DFT results

Formula  Symmetry  System  Method  Result
MgCN2  R-3m, No. 166  +2% (11-20) biaxial strain, out-of-plane dimension fixed  optB86b-vdW  calculated direct gap Eg,dir 4.531 eV
ordered Cs2AgP0.5As0.5  Amm2, No. 38  -  r2SCAN meta-GGA  E_form -0.45 eV atom⁻¹